Computed values

Crystal; Symmetry; Case; Functional; Result
Hf2Ti2P; P-3m1, No. 164; -; HSE06; lowest zone-center optical phonon frequency (negative if imaginary) 87.17 cm-1
Mg2CdZnTe4; Cm; +1.5% uniaxial strain along [010], other dimensions held; r²SCAN; "lowest zone-center optical phonon frequency (negative if imaginary) 37.11 cm-1; direction-averaged optical dielectric constant 6.123; directionally averaged long-wavelength refractive index 2.474"
ordered In0.4Al0.6P0.2As0.8; I-4m2, No. 119; under an applied pressure of 4 GPa; r²SCAN; "lowest zone-center optical phonon frequency (negative if imaginary) 48.07 cm-1; direction-averaged optical dielectric constant 8.963; directionally averaged long-wavelength refractive index 2.994"
Sc6TaSbO2; Fm-3m, No. 225; -; r²SCAN; lowest zone-center optical phonon frequency (negative if imaginary) 72.46 cm-1
ordered Cd0.25Hg0.25Zn0.5Se; P3m1, No. 156; -; PBEsol; "lowest zone-center optical phonon frequency (negative if imaginary) 20.78 cm-1; average lattice thermal conductivity at 300 K 1.811 W/m-K; phonon thermal conductivity perpendicular to the c-axis at 300 K 2.228 W/m-K; directionally averaged lattice thermal conductivity at 300 K without isotope scattering 1.845 W/m-K"
Cs3Rb2AgSb2; R-3m, No. 166; -; SevenNet-0+D3(BJ) (machine-learned potential); lowest zone-center optical phonon frequency (negative if imaginary) 34.64 cm-1
KAlGeO4; I-4, No. 82; -; SevenNet-0+D3(BJ) (machine-learned potential); lowest zone-center optical phonon frequency (negative if imaginary) 101.9 cm-1
cadmium metatantalate; C2/m, No. 12; -; r²SCAN; "lowest zone-center optical phonon frequency (negative if imaginary) 83.77 cm-1; average lattice thermal conductivity at 300 K 4.824 W/m-K; directionally averaged lattice thermal conductivity at 300 K without isotope scattering 4.840 W/m-K"
B3P2Sb; P-4m2, No. 115; -; HSE06; lowest zone-center optical phonon frequency (negative if imaginary) 106.8 cm-1
hexagonal close-packed iridium; -; (11-20) in-plane biaxial strain of +3.6%, no out-of-plane cell relaxation; HSE06; lowest zone-center optical phonon frequency (negative if imaginary) 98.97 cm-1
ordered Nb0.5Ta0.5Mo2; Cmm2, No. 35; -; PBEsol; lowest zone-center optical phonon frequency (negative if imaginary) 66.20 cm-1
AlBN2; Pmn21, No. 31; biaxial ε∥ = -0.5%, (001) plane; PBEsol; "lowest zone-center optical phonon frequency (negative if imaginary) 276.7 cm-1; average lattice thermal conductivity at 300 K 84.75 W/m-K; directionally averaged lattice thermal conductivity at 300 K without isotope scattering 86.82 W/m-K"